DFT results

Ni(CH₂CHCH₂)₂* → Ni(CH₂CHCH₂)* + CH₂CHCH₂* on Si-terminated NiSi₂(111) with 2.6 N(CH₃)₂ nm⁻² preadsorbed, simulation cell of 1.15 nm² in the surface plane | rev-vdW-DF2 | Ni-C distance in the transition state (breaking bond): 2.50 Å | magnitude of the transition state's imaginary frequency (rigid slab): 74 cm-1 | net Bader charge on the adsorbate in the transition state: -1.23 e | zero-point correction to the forward barrier: 0.00 eV
reaction Ni(cyclo[C(CHCH3)CHCHCHCH])* → Ni* + cyclo[C(CHCH3)CHCHCHCH]* on Ni-terminated δ-Ni2Si(100) (axes b < a < c) precovered with 15.3 Si per nm², simulation cell of 1.05 nm² in the surface plane | rev-vdW-DF2 (remark: the saddle has no imaginary mode on a rigid slab; DFT didn't follow the whole path; the saddle is mainly another motion than the bond's breaking) | Ni-C distance in the transition state (breaking bond): 2.10 Å | net Bader charge on the adsorbate in the transition state: -1.26 e | zero-point correction to the forward barrier: -0.04 eV
reaction NiCp(NO)* → Ni(NO)* + (Cp)* on Ni/Si-terminated NiSi(111) precovered with 2.6 H per nm², simulation cell of 1.16 nm² in the surface plane | rev-vdW-DF2 (remark: DFT didn't follow the whole path) | Ni-C distance in the transition state (breaking bond): 2.10 Å | magnitude of the transition state's imaginary frequency (rigid slab): 51 cm-1 | net Bader charge on the adsorbate in the transition state: -1.94 e | zero-point correction to the forward barrier: -0.06 eV
Ni(CH₂CHCH₂)₂* dissociation to Ni(CH₂CHCH₂)* and CH₂CHCH₂* on Al–Ni-terminated NiAl(110) with an adlayer of 12.8 Al atoms nm⁻², simulation cell of 0.94 nm² in the surface plane | rev-vdW-DF2 (remark: the surface itself rearranges) | Ni-C distance in the transition state (breaking bond): 3.45 Å | magnitude of the transition state's imaginary frequency (rigid slab): 48 cm-1 | net Bader charge on the adsorbate in the transition state: -2.97 e